quartz (SiO2) [P3_221, no. 154], S substitutional on O neighboring a Sn substitutional on Si, charge +3, spin 1/2, about C1 symmetry, nucleus: Sn with 3 O at 1.91 to 2.24 Å and 1 Si at 2.62 Å, part of the defect, 3.54 Å from the atom with the most spin | PBEsol on HSE06 geometries (remark: the isotropic part lacks core polarization) | ¹¹⁹Sn isotropic hyperfine parameter: -10.7 MHz | anisotropic ¹¹⁹Sn hyperfine coupling constant b (A∥ = a + 2b): -2.77 MHz
TaN [P-62m], dissolved Al, rich limits set by the pure elements or spontaneous vacancies, ignoring other compounds | optB86b-vdW on r²SCAN geometries (remark: the same calculation in r2SCAN missed its lab check; may not be converged with the cell's size; this route is in doubt) | Q (V_Ta mechanism, equilibrium, Ta-rich, from the most stable site): 6.83 eV | Q (V_Ta mechanism, equilibrium, N-rich, from the most stable site): 4.15 eV
splitting of chemisorbed AlH2Cl into adsorbed AlH2 and a chlorine adatom on Al-terminated NiAl(100) | rev-vdW-DF2 (remark: an earlier saddle may be higher) | transition-state Al–Cl bond length for the bond being broken: 3.13 Å | ν_imag of the transition state (magnitude, slab frozen): 60 cm^-1 | Q_ads^TS (Bader, net): -1.73 e | zero-point energy contribution to the forward activation barrier: -0.02 eV
hydrogenated a-Si containing 10 atomic percent hydrogen (represented by H12Si108), one Kr atom, energetically preferred site in one glass model, centered 2.83 Å from the nearest atom of the unperturbed network, closest approach Kr–Si at 3.01 Å | rev-vdW-DF2 on r²SCAN+rVV10 geometries (remark: not checked against measurements; a learned potential made the glass) | incorporation energy E_inc (free-gas reference, negative means bound): 0.77 eV
elementary step Co(CH2CHCH2)(CO)3* → Co(CH2CHCH)(CO)3* + H* on CoSi(100) (Co/Si termination, CH3 precoverage 5.1 nm⁻²), in-plane cell area 1.56 nm² | harmonic transition-state theory on RPBE//rev-vdW-DF2 (remark: may be too fast, as any rise to the separated fragments isn't counted) | decadic logarithm of the reactive sticking coefficient at 300 °C in the absence of blocking by the layer: -19.5
reaction in water of the HF2⁻ anion with the silicon nitride model compound SiF3-NHSiH3 to break the Si–N bond, 1 M etchant, 2 more waters treated explicitly, associative channel | ωB97M-V/C-PCM//B3LYP-D4 (remark: this method missed its lab check; the change with temperature is unreliable; a deeper minimum may come first, from which it would be higher; ωB97M-V's Si-N barriers are far below those from measured etch rates) | log10 of the reaction rate per bond in 1/s from the Eyring equation at 80 °C with 1 M etchant: 8.1
Hf-doped Cu(111)/bilayer graphene coincidence interface, solute coverage of one atom per 0.66 nm², surface unit cells matched 12:13, relative rotation 16.1°, -1.5% and -1.5% strain on graphene | RPBE+D4 (remark: not checked against measurements; an idealized interface, with no sites tried inside the graphene) | E_seg at the most favorable segregation site, relative to a substitutional site in bulk Cu (negative if bound): -0.80 eV
gas-phase reaction Ru(cyclo[CHCHCHCHN])(EtCp) + C6H5OH → Ru(OC6H5)(cyclo[CHCHCHCHN]) + EtCpH, second reactant: a molecular model of a phenolic hydroxyl; surface modeled: an oxidised carbon mask, or a resist; EtCpH: 1-ethylcyclopentadiene | transition-state theory with Eckart tunneling on PW6B95-D3(BJ)//ωB97X-D3(BJ) (remark: not checked against measurements; part of the path wasn't followed, so the barrier may be higher) | log10 of the bimolecular rate constant in cm³/(molecule·s) at 100 °C (high-pressure limit): -42.3 | log10 of the bimolecular rate constant in cm³/(molecule·s) at 200 °C (high-pressure limit): -36.7 | log10 of the bimolecular rate constant in cm³/(molecule·s) at 300 °C (high-pressure limit): -33.0 | log10 of the bimolecular rate constant in cm³/(molecule·s) at 400 °C (high-pressure limit): -30.5